First-principles data

r2SCAN run on Ta3B2 (tantalum boride) (#127), (201) surface plane finished: E_surf = 3.3 J/m2
r2SCAN run on TaW intermetallic (#65), (001) surface plane finished: E_surf = 3.1 J/m2